Simulation summary

According to HSE, YScO4 [Cm] (under an applied pressure of 9 GPa) has a lattice constant a of 6.593 Å, a lattice constant b of 3.487 Å, a lattice constant c of 5.836 Å, a density of 4.925 g/cm³, a mean distance to the nearest neighbour of 1.885 Å and a shortest distance from Y to its first shell of neighbours of 2.169 Å.